{"compound": "F₆FeY", "space_group": "Fm3̄m, #225", "method": "HSE06", "computed energy band gap [eV]": 5.35}
{"compound": "cadmium monoxide", "space_group": "Fm3̄m, #225", "method": "r2SCAN+D3(BJ)", "mass per unit volume [g/cm3]": 8.181, "mean nearest-neighbour (NN) spacing [Å]": 2.353, "a-axis length [Å]": 4.706, "avg. distance from Cd to its 2 NNs [Å]": 2.353, "observed": "density 8.15 g/cm³ (rock-salt), a = 4.7 Å"}
{"compound": "LaRh₂Si₂ (100) surface", "space_group": "I4/mmm, #139", "system": "8.2 Å thick film", "method": "WC", "density of states within about 0.2 eV of the Fermi energy [states/eV per atom]": 0.511}
{"compound": "LaPPd₂Sb", "space_group": "P4/nmm, #129", "method": "PBEsol", "elastic constant C44 [GPa]": 35.64, "νH": 0.353, "isotropic aggregate VP [km/s]": 4.544, "polycrystalline transverse sound velocity [km/s]": 2.168, "Debye temperature derived from elastic moduli [K]": 268.1}
{"compound": "Al₃Pt (110) surface", "space_group": "Pnma, #62", "system": "7.6 Å thick film", "method": "PBEsol", "surface energy per unit area [J m-2]": 1.32}
{"compound": "NbS₂Se₂W", "space_group": "P3m1, #156", "system": "arsenic atom occupying a selenium lattice site (site 3 of 4), 1 out of 16", "method": "HSE06", "remark": "doubtful: it includes the strain energy of another functional's geometry", "substitutional energy [eV]": 1.62}
{"compound": "CaMg8Al4", "space_group": "C2/m", "system": "neutral Ca-on-Al antisite, 26-atom cell, from the pure elements", "method": "r2SCAN-L", "remark": "doubtful: it includes the strain energy of another functional's geometry", "defect formation energy [eV]": 0.89}
{"compound": "CdHg₆S₈Zn", "space_group": "P4̄2m, #111", "system": "neutral vacancy on the sulfur sublattice (next to 3 Hg and 1 Zn), 32-atom cell, μi = μi(pure element)", "method": "HSE06", "remark": "doubtful: it includes the strain energy of another functional's geometry", "defect formation energy [eV]": 1.83}